Simulation summary

Formula  Space group  System  Theory  Calculated E_gap [eV]
SrCd2Sb2  P-3m1  after r2SCAN+rVV10 structural relaxation  LC-ωPBE  4.53